Computed values

compound, symmetry, functional, conduction-band effective mass [m₀]
TlLa3O6, "Cmc21, no. 36", r2SCAN, 0.74
C18H17IO3, "P21, no. 4", r2SCAN+rVV10, 16.00
LiCuF3, "Cc, no. 9", r2SCAN, 16.00
C48H26S2, "C2, no. 5", r2SCAN+rVV10, 5.70